Crystal & Space group & Case & Method & Remark & Formation energy [eV per atom] \\
\hline
Fe2SSe & P4mm & - & PET-OMat-S (machine-learned potential) & doubtful: it includes the strain energy of another functional's geometry & -0.40 \\
Sn4Cu3Au & C2/m & - & PBEsol & - & -0.11 \\
Lu2SO2 & Ima2 & - & PBEsol+D3 & - & -3.17 \\
CuFeY3 & P6_3/m & - & MACE-MPA-0 (machine-learned potential) & - & 0.02 \\
La2Li2KCs3Cl12 & P-4m2 & - & PET-OMat-S (machine-learned potential) & - & -2.31 \\
Mg6Se2STe3 & P-62m & - & PET-OMAD-S (machine-learned potential) & - & -1.03 \\
TaHfSe4 & P2/m & 2D sheet, 1-layer-thick film & PET-OMat-S (machine-learned potential) & doubtful: it includes the strain energy of another functional's geometry & -1.05 \\
ZnCdMg2O4 & P3m1 & - & r2SCAN & - & -2.10 \\
Ba6N2BiAs & Fm-3m & - & PET-MAD-S 1.6+D3(BJ) (machine-learned potential) & - & -1.03 \\
SnSiGe2 & R3m & - & WC & - & 0.08 \\
Zn6S4TeSe & R3 & - & PBEsol & - & -0.70 \\
orthorhombic ZnGeN2 & Pna21 & - & PBE & doubtful: it includes the strain energy of another functional's geometry & -0.18 \\